{"formula": "the aqueous cleavage of the Si-N bond of Si(NH2)2F-NHSiH3 (a cluster model of silicon nitride) by acid hydrolysis with H3O⁺", "case": "6 further explicit waters, etchant at 1 mol/L, associative path", "xc": "ωB97M-V/SMD//B3LYP-D4", "remark": "this method missed its lab check", "electronic energy of the sixth intermediate relative to the separated reactants (adduct) [kJ/mol]": -184.1, "electronic energy of the seventh transition state relative to the separated reactants (Si-N breaks) [kJ/mol]": -150.4, "product complex (PC) electronic energy relative to infinitely separated reactants [kJ mol⁻¹]": -179.1}